{"compound": "hydroxylated α-Al2O3(0001) (15.3 bridging OH/nm²)", "system": "C atom (in a molecule with no bond to the surface; bonded to 3 H and C; one of 8 alike) of intact adsorbed Hf(NEt2)4, adsorbate coverage of 0.73 per nm²", "method": "HSE06 ΔSCF on r2SCAN+rVV10 geometries", "remark": "not checked against measurements", "core-level C 1s binding-energy shift (relative to C bonded to 3 H and C in gaseous Hf(NEt2)4) [eV]": -0.78}
{"compound": "CHCCHCH2CHC adsorbed on Pt(111)", "method": "r2SCAN+rVV10//rev-vdW-DF2", "remark": "the same calculation in rev-vdW-DF2 missed its lab check", "ΔE_form (ref. CH4(g) and H2(g)) [eV]": 6.06}
{"compound": "amorphous Si3N4 surface terminated with 4.3 NH2 and 4.3 NH groups per nm²", "system": "band of the symmetric N-H stretch of hydrogen-bonded NH2 bonded to Si (mixed with the antisymmetric N-H stretch of weakly hydrogen-bonded NH2 bonded to Si; one mode per cell) at the reacting site before the step N-H* + HfCl4 → N-HfCl3* + HCl, cell area 1.2 nm²", "method": "r2SCAN+rVV10", "remark": "such values missed their lab check in r2SCAN+rVV10; one small patch, and a learned potential made the glass; rough for a hydrogen-bonded group", "anharmonic frequency (Morse estimate) [cm⁻¹]": 3357}
{"compound": "amorphous In2O3 (a-In2O3)", "system": "O atom (bonded to 4 In; 3.93 Å from the defect) at interstitial H (charge -1; as H on metal; nearest metals In at 2.1 Å, In at 2.2 Å, In at 2.4 Å, In at 2.5 Å and In at 3.2 Å)", "method": "HSE06 on r2SCAN geometries", "remark": "such values missed their lab check; a learned potential made the glass; usually not the lowest form at this charge; includes a lasting rearrangement of the glass; the sign means little, as η is near 1", "nuclear quadrupole coupling constant C_Q of ¹⁷O [MHz]": -2.51}
{"compound": "the aqueous cleavage of the In-O bond of [In(OH)3-OSi(OH)3]⁻ (a cluster model of a silicate of In) by OH⁻", "system": "3 further explicit waters, etchant at 1 mol/L, hydrolysis", "method": "r2SCAN-D4/SMD//B3LYP-D4", "remark": "this method missed its lab check; continuum solvation is poor at so high a charge; includes the metal's uptake of water; the metal may hold too few waters; forms with a further bridge, which can be much lower, were left out", "ΔGPC relative to isolated reactants (T = 25 °C) [kJ/mol]": -11.2}
{"compound": "layered hexagonal phase of AlN containing indium at 4.17% and gadolinium at 4.17% of the cation sites, constrained to stay flat", "system": "fully relaxed, single Al44In2Gd2N48 SQS", "method": "r2SCAN", "remark": "not checked against measurements", "ΔE relative to wurtzite [meV per formula unit]": 258.1}
{"compound": "addition VOCl3(g) + HI(g) → V(OH)Cl3I(g)", "method": "ωB97X-D3(BJ)", "entropy of activation at 298 K with respect to the free reactants (singlet channel, 1 bar standard state) [J/(mol K)]": -143.0, "zero-point energy correction to the activation enthalpy from separated reactants (singlet pathway) [kJ/mol]": -1.0}
{"compound": "monoclinic ZrO2", "space_group": "P21/c", "system": "Tc on Zr's site, charge 0, spin 3/2, about C1 symmetry, nucleus: Zr with 7 O at 2.06 to 2.29 Å, 3.36 Å from the atom with the most spin", "method": "PBEsol on HSE06 geometries", "remark": "hardly checked against measurements for such a metal; the isotropic part lacks core polarization", "Zr-91 spin-dipolar hyperfine constant A_dip (A∥ = A_iso + 2A_dip) [MHz]": -0.56}
{"compound": "IrAl", "space_group": "Pm-3m", "system": "Os diffusing by the vacancy mechanism, starting from an Os_Al–V_Al pair, whose minimum-energy arrangement puts Os on the Ir sublattice", "method": "RPBE on r2SCAN geometries", "remark": "not checked against measurements; the host rearranges differently round the pair and the lone vacancy", "impurity–vacancy binding energy (positive if attractive) [eV]": 0.48}
{"compound": "a 6-atom Pd cluster on Ir(111)", "system": "unreacted with the surface", "method": "PBEsol", "remark": "the same calculation in r2SCAN+rVV10 missed its lab check; a larger cell may hold a lower, longer shape", "heaped or upright form energy, taken relative to the flat-lying form [eV]": 1.23}
{"compound": "diffusion of the pair of substitutional Ti and a vacancy on Ni sites along the (110) twin boundary in MnP-type NiSi", "method": "r2SCAN", "remark": "not checked against measurements", "point-defect segregation energy from bulk NiSi (negative if exothermic) [eV]": -1.34}
{"compound": "GaN(10-10) passivated with one NH2 group on every outermost Ga and one H atom on every outermost N", "system": "band of the twist of NH2 bonded to Ga and Hf (mixed with the rock of NH2 bonded to Ga; one mode per cell) at the reacting site after the step N-H* + HfCl4 → N-HfCl3* + HCl, cell area 1.0 nm²", "method": "PBEsol", "remark": "not checked against measurements; the product may have lower forms; rough, from few k-points", "integrated IR absorption intensity per cell, summed over both in-plane polarisations [km/mol]": 68}
{"compound": "monoclinic hafnium oxide", "system": "S on the O site neighboring an O monovacancy, O sites with 3 Hf ligands, mean bond length 2.08 Å, and 3 Hf ligands, mean bond length 2.08 Å, net spin moment 0 μB when the charge is +2 and 1 μB when it is +1, metastable geometry at charge +1", "method": "HISS + one-dimensional multiphonon theory with HSE06 coupling", "remark": "it has rearranged away from the named sites; from an extrapolated curve; near or past the s-wave limit, so it only shows fast capture; depends on where the coupling is taken; such values missed their lab check badly, and real capture can be far faster", "electron capture cross-section σn at 300 K via direct multiphonon emission, defect charge q = +2 before capture [cm²]": 2.5e-14}
{"compound": "monolayer boron phosphide on a polar monolayer of α-In2Se3-type Ga2S3", "system": "2×2 on √3×√3 cells, rotated by 30°, the polar layer strained to fit, the polar layer's dipole towards boron phosphide, which lies on its fourfold side", "method": "optB86b-vdW", "remark": "not checked against measurements; this method probably binds layers somewhat too strongly", "interlayer BE [meV/Å²]": 17.74}
{"compound": "Ir in place of one Ta atom 3.3 Å below the Si-terminated TaSi2(10-12) surface", "method": "BEEF-vdW on rescaled rev-vdW-DF2 geometries", "remark": "the same calculation in rev-vdW-DF2 missed its lab check on pure metals", "substitution energy of Ir for Ta relative to bulk Ir and bulk Ta [eV]": 0.72, "E_seg (vs. equivalent site 4.2 Å deep, negative when this site is preferred) [eV]": -0.37}
{"compound": "amorphous indium-zinc oxide (5:1 In:Zn)", "system": "In atom (bonded to 6 O; 3.88 Å from the defect) at interstitial H (charge +1; as a hydroxyl; nearest metals Zn at 2.4 Å, In at 2.7 Å, In at 2.8 Å, In at 3.0 Å and In at 3.5 Å)", "method": "LAK on r2SCAN geometries", "remark": "such values missed their lab check, which had only other elements; a learned potential made the glass", "¹¹⁵In NMR quadrupolar coupling parameter C_Q [MHz]": 117}
{"compound": "one adsorbed B atom on an Mo(211) substrate", "method": "transition-state theory on r2SCAN+rVV10", "remark": "this method missed its lab check on barriers; the saddle lies beneath the surface; the slab's magnetism may be an artefact; the prefactor is assumed, and may be tenfold off", "hopping rate per path in the second easiest direction at 25 °C [s⁻¹]": 4.4e-20, "hopping rate per path in the second easiest direction at 100 °C [s⁻¹]": 1.4e-13, "hopping rate per path in the second easiest direction at 250 °C [s⁻¹]": 3.5e-06, "hopping rate per path in the second easiest direction at 400 °C [s⁻¹]": 0.044}
{"compound": "ligand-exchange pathway from WOF4 + Al(C2H5)3 to WO(C2H5)F3 + Al(C2H5)2F in the gas phase", "method": "PBE0-D3(BJ)//ωB97X-D3(BJ)", "remark": "not checked against measurements", "H(TS) − ΣH(isolated starting reactants) at 298 K for step 1 of 2 on the singlet path [kJ/mol]": -32.5}
{"compound": "layered hexagonal phase of AlN containing zinc at 16.7% and silicon at 16.7% of the cation sites, constrained to stay flat", "system": "epitaxial constraint: wurtzite-phase (0001), biaxial strain -2%, single quasirandom configuration, Al32Zn8Si8N48", "method": "r2SCAN", "remark": "not checked against measurements", "total energy difference with respect to the wurtzite-phase film [meV per formula unit]": 625.7}
{"compound": "wurtzite AlN", "space_group": "P63mc", "system": "Hf on Al's site next to Sc on Al's site, charge 0, spin 1/2, about C1 symmetry, nucleus: Al with 4 N at 1.84 to 1.91 Å, 3.14 Å from the atom with the most spin", "method": "PBEsol on HSE06 geometries", "²⁷Al nuclear quadrupole coupling constant (NQCC) [MHz]": 3.05, "net unpaired spin inside the atomic Voronoi polyhedron [electrons]": 0.006}
{"compound": "GeF3-NHGe(OH)3 + H2O2 reaction (aq, Ge–N cleavage, O–O retained, cluster model of oxidized Ge nitride surface)", "system": "1 M etchant, 3 more waters treated explicitly, associative channel", "method": "r2SCAN-D4/SMD//B3LYP-D4", "remark": "this method missed its lab check; rough, as its top isn't a saddle", "Gibbs free energy barrier at 25 °C (largest rise from the reactants or any preceding minimum, including off-path minima) [kJ/mol]": 49.5, "log10 k (Eyring, per bond, k in s⁻¹, 25 °C, 1 M etchant)": 4.1}
{"compound": "3C-SiC (F-43m) at a substitutional O doping level of 7.6×10²⁰/cm³ (1.56% of Si sites)", "system": "neutral dopant superlattice, r2SCAN cell parameters of the undoped host, mm2 (C2v) symmetry at the dopant, SOC excluded", "method": "r2SCAN", "remark": "not checked against measurements", "total magnetization per dopant atom [μ_B]": 2, "atom-resolved magnetic moment M(O) [μ_B]": 0.13, "magnetic moment on the neighbours of O [μ_B]": 0.80}
{"compound": "amorphous 3:1:1 indium-gallium-zinc oxide", "system": "O atom (bonded to 2 In, 1 Ga and 1 Zn; 2.73 Å from the defect) at an O vacancy (charge 0; the missing O was bonded to 1 In and 2 Ga; nearest metals In at 1.5 Å, Ga at 1.6 Å, Ga at 2.4 Å, Zn at 2.7 Å and In at 3.4 Å)", "method": "r2SCAN", "remark": "such values missed their lab check; a learned potential made the glass", "nuclear quadrupole coupling constant C_Q of ¹⁷O [MHz]": -2.12, "EFG asymmetry parameter η": 0.76}
{"compound": "Cd-substituted 4H-SiC (P63mc, 2.78% of C atoms replaced, dopant density 1.3×10²¹ cm⁻³)", "system": "ordered array of neutral impurities on hexagonal (h) sites, 4 nearest-neighbor Si, pure host's r2SCAN lattice, local symmetry 3m, spin-orbit coupling neglected", "method": "TASK on r2SCAN geometries", "remark": "not checked against measurements; another form is close in energy, and other methods may prefer it", "band velocity relative to the undoped band's, corrected for the dopant array's band folding, valence band, at the level one hole per dopant would reach": 0.91, "retained spectral weight of the unfolded valence band at the energy corresponding to one hole per dopant [%]": 77, "share of the band on Cd in the valence band at the level that one hole per dopant would reach [%]": 0.3, "replaced-atom fraction of the undoped host valence band at the level that one hole per dopant would reach [%]": 2.1}